Simulation summary

When a (110)-oriented VMn2Co surface (space group Fm-3m) (film thickness 4.0 Å) is calculated with MS-PBEl (remark: doubtful), the work function φ is 4.42 eV.

When a (001)-oriented CoNiSi surface (space group Pnma) (film thickness 3.5 Å) is calculated with r2SCAN meta-GGA (remark: doubtful), the work function φ is 4.34 eV.

When a (110)-oriented IrIn3 surface (space group Pnma) (film thickness 13.9 Å) is calculated with DFT (PBEsol), the work function φ is 4.30 eV.

When a (001)-oriented BaPd4Ge4 surface (space group I4/m) (film thickness 7.2 Å) is calculated with r2SCAN meta-GGA, the work function φ is 4.10 eV.

We ran r2SCAN+SOC on a (100)-oriented ordered Ta0.5Nb0.5W0.5Mo1.5 surface (space group P2_1/m) (film thickness 13.5 Å) and found that its work function φ is 4.57 eV.

When a (010)-oriented ordered Sb2Se1.5Te1.5 surface (space group Immm) (film thickness 9.1 Å) is calculated with DFT (PBEsol), the work function φ is 4.28 eV.

We ran r2SCAN meta-GGA on a (100)-oriented TiNb3C2N2 surface (space group I4/mmm) (film thickness 6.6 Å) and found that its work function φ is 3.19 eV.

We ran HSE06+D3(BJ) on a sheet of NbSn2S6 (space group C2/m) (2 layers) (remark: doubtful) and found that its work function φ is 5.78 eV.

When the (001) surface of Ti6C2O (space group P42/mnm) (18.3 Å film) is calculated with rMS-RPBEl, the work function φ is 2.98 eV.

When the (11-20) surface of Ca2NiCu (space group R3m) (4.0 Å film) is calculated with WC, the work function φ is 2.67 eV.

We ran DFT (PBEsol) on a (111) film of K2VBr6 (about 12 Å thick (on the ordered crystal's own axes), with Ag for the outermost K) and found that its work function φ is 5.86 eV.

When a (0001)-oriented Ag3Zn3Al surface (space group P6_3/m) (film thickness 6.7 Å) is calculated with DFT (PBEsol), the work function φ is 4.66 eV.

We ran r2SCAN+SOC on a (010)-oriented Sr2Ir2CuSi3 surface (space group Amm2) (film thickness 10.5 Å) and found that its work function φ is 3.60 eV.

We ran r2SCAN+D3(BJ)-ATM on a (0001)-oriented MgCu2Zn4 surface (space group R-3m) (film thickness 6.2 Å) and found that its work function φ is 4.16 eV.

We ran optB88-vdW on a sheet of TaPtSe2Te2 (space group Pm) (1 layer) (remark: doubtful) and found that its work function φ is 4.46 eV.

When a (10-10)-oriented ThNiAl surface (space group P-62m) (film thickness 6.0 Å) is calculated with HSE06 hybrid DFT, the work function φ is 2.90 eV.